Calculated properties

PBEsol predicts that GaAl4N3As2 (space group R3m) has a N(E) within ~0.2 eV of E_F of 0.260 states/eV per atom.
HSE06 gives Ta3Cr2 (space group I4/mmm) a N(E) within ~0.2 eV of E_F of 0.909 states/eV per atom.
HSE06 gives ScIr2Al3 (space group P6/mmm) (on the lattice of YIr2Al3) a N(E) within ~0.2 eV of E_F of 0.475 states/eV per atom.
WC predicts that BaZnIn3 (space group I-4m2) has a N(E) within ~0.2 eV of E_F of 0.362 states/eV per atom.
HSE06 predicts that Pt2Cu2Al (space group I4/mmm) has a N(E) within ~0.2 eV of E_F of 0.152 states/eV per atom.
r2SCAN+SOC gives Hf2V2C3 (space group I4/mmm) a N(E) within ~0.2 eV of E_F of 0.691 states/eV per atom.
PBEsol predicts that Ta5Fe (space group P4/mmm) (+2.4% biaxial strain in the (100) plane, other dimensions held) has a N(E) within ~0.2 eV of E_F of 0.876 states/eV per atom, a spin polarization around the Fermi energy of 5.98 %, a largest local spin magnetic moment μ_spin of 0.972 μB, a total energy per atom referenced to zero strain of 26.39 meV per atom and a mean in-plane normal stress in the tension-positive convention of 10.09 GPa.
WC predicts that LaZr3 (space group P4/mmm) has a N(E) within ~0.2 eV of E_F of 1.522 states/eV per atom and a mean Fermi speed of 3.043 10⁵ m/s.
HISS gives L21 TiRu2Ga a N(E) within ~0.2 eV of E_F of 0.610 states/eV per atom and a mean Fermi speed of 4.045 10⁵ m/s.
N12 predicts that Sc3SiTe2 (space group Immm) has a N(E) within ~0.2 eV of E_F of 0.387 states/eV per atom.
vdW-DF3-opt2 predicts that A7 Sb (remark: doubtful: the k-mesh, or the interpolation on it, may be too coarse) has a N(E) within ~0.2 eV of E_F of 0.061 states/eV per atom.
rMS-RPBEl gives eta-AuSn4 (space group Ccce) (-0.8% uniaxial strain along [001]) a N(E) within ~0.2 eV of E_F of 0.434 states/eV per atom.
HSE06 predicts that PtRu3 (space group Pm-3m) has a N(E) within ~0.2 eV of E_F of 0.741 states/eV per atom and a mean Fermi speed of 7.538 10⁵ m/s.
HSEsol gives Y3PdAl3Si2 (space group P-62m) a N(E) within ~0.2 eV of E_F of 0.320 states/eV per atom.
LDA gives ReVB2 (space group Amm2) a N(E) within ~0.2 eV of E_F of 0.509 states/eV per atom and a mean Fermi speed of 4.698 10⁵ m/s.
PBEsol predicts that Ta2Si (space group I4/mcm) (-3% biaxial strain in the (001) plane) has a N(E) within ~0.2 eV of E_F of 0.446 states/eV per atom, a total energy per atom referenced to zero strain of 32.81 meV per atom and a mean in-plane normal stress in the tension-positive convention of -11.73 GPa.